{"compound": "Bi₄Sb₂Te₄S₅", "system": "2D slab", "method": "PET-OMAD-S (machine-learned potential)", "enthalpy of mixing from the two-dimensional end members Bi₄Sb₂Te₉ and Bi₄Sb₂S₉ of the same structure type [meV atom⁻¹]": 36.35}
{"compound": "Bi4Sb2Te6S3", "system": "sheet", "method": "PBEsol", "enthalpy of mixing from the two-dimensional end members Bi₄Sb₂Te₉ and Bi₄Sb₂S₉ of the same structure type [meV atom⁻¹]": 28.05}
{"compound": "Bi₄Sb₂Te₂S₇", "system": "2D slab", "method": "PBEsol", "enthalpy of mixing from the two-dimensional end members Bi₄Sb₂Te₉ and Bi₄Sb₂S₉ of the same structure type [meV atom⁻¹]": 42.32}